crystal & space group & system & method & remark & result \\
\hline
hexagonal caesium dichlorobromide & P63/mmc & +3% biaxial strain in the (0001) plane, other dimensions held & r²SCAN & doubtful & orientationally averaged effective hole mass (harmonic average) 2.599 m0 \\
Nb3Ni2 & P63/mmc & - & GGA-PBEsol & - & mean density of states in a window of roughly ±0.2 eV centred on EF 1.258 states/eV per atom \\
cubic TaCo4Cu & F-43m & - & r²SCAN & - & mean density of states in a window of roughly ±0.2 eV centred on EF 1.059 states/eV per atom; spin polarization near the Fermi level -55.09 %; largest atomic spin magnetic moment 1.484 Bohr magnetons \\
monoclinic Sc2GeO5 & C2/c & +1% uniaxial strain along [010] & r²SCAN & doubtful & orientationally averaged effective hole mass (harmonic average) 2.759 m0 \\